DFT results

formula; case; functional; remark; result
tetragonal (P42/nmc) HfO2:B with B at a cation-site fraction of 6.25% and compensating V_O at an O-site fraction of 1.56%; stress-free, one quasi-random Hf30B2O63 cell; r²SCAN+rVV10; the tetragonal cell is distorted, and is tetragonal only on average; "mean B charge state from Bader partitioning, positive for electron loss 2.43 e; mean Hf charge state from Bader partitioning, positive for electron loss 2.73 e; mean O charge state from Bader partitioning, positive for electron loss -1.38 e"
amorphous ZrB2; without spin; r²SCAN; a learned potential made the glass; "Bader charge of boron, averaged over all B atoms -0.79 e; Bader charge of zirconium, averaged over all Zr atoms 1.57 e"
tetragonal (P42/nmc) ZrO2:B with B at a cation-site fraction of 12.5% and compensating V_O at an O-site fraction of 3.12%; stress-free, one quasi-random Zr28B4O62 cell; r²SCAN+rVV10; the tetragonal cell is distorted, and is tetragonal only on average; "mean B charge state from Bader partitioning, positive for electron loss 2.42 e; mean Zr charge state from Bader partitioning, positive for electron loss 2.68 e; mean O charge state from Bader partitioning, positive for electron loss -1.37 e"